O/ML-MoS2 at 8.6 O per nm², reaction 1/2 O2(g) → O(surface), simulation cell with a 1.40 nm² cross-section parallel to the surface
functional: RPBE//r2SCAN+rVV10
remark: not checked against measurements; a rebuilt layer, which a real surface needn't reach
ΔE_r averaged over coverage from 0 to this value: -0.91 eV
mean differential reaction energy over the coverage step from 5.7 per nm² to this coverage: -1.22 eV